Calculated properties

Crystal  Space group  System  Functional  Remark  Result
LiMnO2 (lithium manganese dioxide)  Fddd  substitutional Cd on the Li site, site fraction 1/8  PBEsol+DMFT  -  largest lasting moment of a d shell in the paramagnet 4.807 μB; largest instantaneous moment of a d shell 4.826 μB
Mn (manganese metal)  I-43m  Cu on a lattice site (site 1 of 4), site fraction 1/29  PBEsol+DMFT  -  largest lasting moment of a d shell in the paramagnet 1.830 μB; largest instantaneous moment of a d shell 2.634 μB
Co-Ni-Al compound Co3NiAl3  R3m  (11-20) surface, 4.0 Å thick film  PBEsol+DMFT  -  largest lasting moment of a d shell in the paramagnet 1.300 μB; largest instantaneous moment of a d shell 1.724 μB; mass enhancement of the quasiparticles 3.415
Hf-Pd-Ga compound Hf4PdGa  P4/mcc  -  PBEsol+DMFT  -  largest lasting moment of a d shell in the paramagnet 0.015 μB; largest instantaneous moment of a d shell 0.828 μB
Cu3Nb2O8 (copper niobium oxide)  P-1  -  PBEsol+DMFT  not the ground state  largest lasting moment of a d shell in the paramagnet 0.925 μB; largest instantaneous moment of a d shell 0.978 μB
Mn-Au-Al compound MnAu2Al  P6_3/mmc  neutral Al on the Mn site, 32-site supercell  PBEsol+DMFT  -  largest lasting moment of a d shell in the paramagnet 3.924 μB; largest instantaneous moment of a d shell 3.999 μB
Mn4Co5Pd  P4/mmm  -  PBEsol+DMFT  -  largest lasting moment of a d shell in the paramagnet 3.111 μB; largest instantaneous moment of a d shell 3.376 μB
rhombohedral perovskite LaNiO3  -  substitutional Ru on the Ni site, 12.5% Ru doping  PBEsol+DMFT  -  largest lasting moment of a d shell in the paramagnet 2.465 μB; largest instantaneous moment of a d shell 2.754 μB